According to PBEsol, Cd4SnSb in P4/mmm, tetragonal has a ρ_calc of 7.149 g/cm³, an average nearest-neighbor distance ⟨dNN⟩ of 2.971 Å, a cell parameter a of 4.549 Å, a c of 7.746 Å and an average Cd-site bond length (10 nearest neighbors) of 3.256 Å.

At the r2SCAN level, RhZn2Al in I-4m2, tetragonal shows a ρ_calc of 7.933 g/cm³, an average nearest-neighbor distance ⟨dNN⟩ of 2.639 Å, a cell parameter a of 3.732 Å, a c of 7.833 Å and an average Rh-site bond length (12 nearest neighbors) of 2.683 Å.

At the HSE06 level, CsNa2Bi in Pmmn (at 6 GPa) shows a ρ_calc of 5.807 g/cm³, an average nearest-neighbor distance ⟨dNN⟩ of 3.301 Å, a minimum distance from Cs to its nearest neighbors of 3.302 Å, a maximum first-shell bond length around cesium of 5.392 Å and a relative volume change of -32.98 %.

At the rVV10 level, In2Sb2Te3Se3 in Pm, monoclinic shows a ρ_calc of 5.920 g/cm³, an average nearest-neighbor distance ⟨dNN⟩ of 2.861 Å, a cell parameter a of 7.458 Å, a unit-cell parameter b of 4.204 Å, a c of 9.968 Å and a lattice parameter β (conventional cell) of 101.3 °.

At the r2SCAN level, Ba2LaSbO6 in Fm-3m, cubic shows a ρ_calc of 6.440 g/cm³, an average nearest-neighbor distance ⟨dNN⟩ of 2.241 Å, a cell parameter a of 8.667 Å and an average La-site bond length (6 nearest neighbors) of 2.344 Å.

According to r2SCAN, In3AlP2Sb2 in Pmm2, orthorhombic has a ρ_calc of 4.896 g/cm³, an average nearest-neighbor distance ⟨dNN⟩ of 2.615 Å, a cell parameter a of 4.314 Å, a unit-cell parameter b of 4.349 Å, a c of 12.24 Å and an average Sb-site bond length (4 nearest neighbors) of 2.748 Å.

At the r2SCAN level, Hf3ScPd2Au6 in I4mm shows a ρ_calc of 15.25 g/cm³, an average nearest-neighbor distance ⟨dNN⟩ of 2.845 Å, a cell parameter a of 4.980 Å, a c of 17.34 Å, an average nearest-neighbor distance around Sc (CN = 10) of 2.874 Å and an average nearest-neighbor distance around Hf (CN = 10) of 2.879 Å.

According to r2SCAN, LaIrP in P63/mmc, hexagonal has a ρ_calc of 9.619 g/cm³, an average nearest-neighbor distance ⟨dNN⟩ of 2.642 Å, a cell parameter a of 4.096 Å, a c of 8.603 Å and an average Ir-site bond length (3 nearest neighbors) of 2.365 Å.